DFT results

HSE06 hybrid DFT gives Ta2Nb2CN (No. 156) an elastic stiffness constant C33 of 488.0 GPa, an elastic stiffness constant C44 of 129.5 GPa, a Poisson's ratio (Voigt–Reuss–Hill average) of 0.281, a longitudinal sound velocity v_l (polycrystalline) of 6.259 km/s, a polycrystalline shear wave velocity of 3.453 km/s and a Θ_D (elastic) of 480.2 K.

r2SCAN meta-GGA gives Zr2CN (No. 141) (with the lattice vectors of Ti2CN) a ⟨d_NN⟩ of 2.136 Å and an avg. NN distance at the Zr site (6 neighbors) of 2.139 Å.